Computed values

With r2SCAN, we obtain for TlSi on amorphous ZrO2 (remark: a learned potential made the glass) a vacuum work function of the electrode cleaved from the insulator of 4.044 eV and an unrelaxed W_sep of 0.864 J m⁻².